Calculated properties

1. SbSeCl (space group R-3m, no. 166): HSE06+D3 electron effective mass 0.26 m_e
2. InGa2AlO6 (space group C2/c): vdW-DF2 electron effective mass 0.27 m_e
3. NbOBr2 (space group P-1): r2SCAN electron effective mass 0.83 m_e
4. Cu2ZnSiSSe3 (space group Cm): r2SCAN electron effective mass 0.15 m_e
5. B₆P₅N (space group P-62m, no. 189): GFN1-xTB (tight binding) electron effective mass 0.23 m_e
6. HgVO₃ (space group P-1, no. 2), 2D sheet, 1 layer: r2SCAN+D3(BJ) electron effective mass 1.61 m_e
7. KHBr₂ (space group I4/mcm, no. 140): HISS+SOC electron effective mass 0.36 m_e
8. Li₂TeI₆ (space group R-3, no. 148), 2D sheet, 2 layers: PBEsol+D3(BJ) (remark: doubtful) electron effective mass 0.60 m_e
9. SrPb₂C₃O₉ (space group C2, no. 5): PBEsol electron effective mass 1.18 m_e
10. Ba3La2Y2O9 (space group R3): mBEEF electron effective mass 0.69 m_e
11. CaIn₂O₄ (space group Cmcm, no. 63): PBEsol electron effective mass 0.24 m_e
12. CaAl₂Te₄ (space group P4/nbm, no. 125): PBEsol (remark: doubtful) electron effective mass 0.24 m_e
13. K₃F₂Br (space group Immm, no. 71): PBEsol electron effective mass 0.46 m_e
14. ordered CdSiP₀.₅As₁.₅ (space group C2, no. 5): PBEsol electron effective mass 0.08 m_e
15. CaMgTe₂Mo₂O₁₂ (space group P-4, no. 81): r2SCAN+rVV10 electron effective mass 1.50 m_e
16. KLaSSe (space group R3m): HSE06 electron effective mass 0.60 m_e